Calculated properties

Sc2Sn3N4 (P-3m1) by PBEsol -> E_form -0.69 eV per atom
ordered In0.5Ga0.25Al0.25Sb (R3m) by LDA (remark: doubtful: it includes the strain energy of another functional's geometry) -> E_form -0.10 eV per atom
ordered CdSnS1.5Te0.5 (Cm) by SevenNet-0 (machine-learned potential) -> E_form -0.42 eV per atom
Ti4CuNi (P4/mmm) by HSE06 -> E_form -0.19 eV per atom
YPdAu4 (F-43m) by SevenNet-l3i5 (machine-learned potential) -> E_form -0.46 eV per atom
Sc2S2Te (Immm) by LDA (remark: doubtful: it includes the strain energy of another functional's geometry) -> E_form -1.78 eV per atom
PbSi6C3Ge4 (Cm) by r2SCAN (remark: doubtful: it includes the strain energy of another functional's geometry) -> E_form 0.22 eV per atom
CsClF2 (P6_3/mmc) by PBEsol -> E_form -1.76 eV per atom
Ti5In3 (P6_3/mcm) by r2SCAN -> E_form -0.13 eV per atom
Al5B2N5P2 (R3m) by SevenNet-l3i5 (machine-learned potential) (remark: doubtful: it includes the strain energy of another functional's geometry) -> E_form -0.40 eV per atom
ordered Sc0.4In0.2Ga0.4N (P-1) by N12 -> E_form -0.56 eV per atom
La2YIn3Se6 (C2/m) by SevenNet-0 (machine-learned potential) -> E_form -1.37 eV per atom
SrMn2Al9 (P6/mmm) by PET-OMat-S (machine-learned potential) (remark: doubtful: it relaxed to a cell whose proportions differ from the given one's by over 8%) -> E_form -0.23 eV per atom
TaMoAsSb (Imm2) by optPBE-vdW -> E_form 0.01 eV per atom
WMoS2Se2 (R3m) by r2SCAN+D3(BJ) -> E_form -0.84 eV per atom
BaYCu2Pb2 (P-3m1) by PET-OMat-S (machine-learned potential) -> E_form -0.37 eV per atom
SnSi2O6 (C222), C222 order with 33% unlike pairs by SevenNet-0 (machine-learned potential) -> E_form -2.30 eV per atom
IrAlF6 (R-3) by LAK (remark: doubtful: it includes the strain energy of another functional's geometry) -> E_form -2.82 eV per atom
CrAg5 (C2/m) by r2SCAN -> E_form 0.11 eV per atom
Sc2CoSnGe (C2/m) by PBEsol -> E_form -0.70 eV per atom
PdIn2F5 (P4/mmm) by WC (remark: doubtful: it includes the strain energy of another functional's geometry) -> E_form -1.39 eV per atom
ScAuSnS4 (Imma) by PBEsol -> E_form -0.86 eV per atom
Sc6In2CN (P4/mmm) by PBEsol -> E_form -0.99 eV per atom
ordered In0.5Al0.25Ga0.25S (C2), C2 order with 33% unlike pairs by r2SCAN -> E_form -0.82 eV per atom
LiO (F-43m) by MS2 -> E_form -0.60 eV per atom; vs lab value: Li2O2 (P63/mmc): formation enthalpy = -151.7 kcal/mol (298 K)
CdGa2O4 (R3m) by r2SCAN+D3(BJ) -> E_form -1.86 eV per atom; vs lab value: CdGa2O4 (Fd-3m): formation enthalpy = -324.1 kcal/mol (298 K)
Pt8Al (I4/mmm) by vdW-DF-C09 -> E_form -0.33 eV per atom
Sr2AsF (R-3m) by SevenNet-l3i5 (machine-learned potential) -> E_form -2.02 eV per atom
Mg4Pt3In (P4/mmm) by PBEsol -> E_form -0.64 eV per atom
Li3AgSc4Se8 (P-3m1) by LDA (remark: doubtful: it includes the strain energy of another functional's geometry) -> E_form -1.50 eV per atom
Mo3Co2Cu3 (R32) by SCAN (remark: doubtful: it includes the strain energy of another functional's geometry) -> E_form 0.43 eV per atom
YSiNO2 (Imma) by HSE06 -> E_form -2.47 eV per atom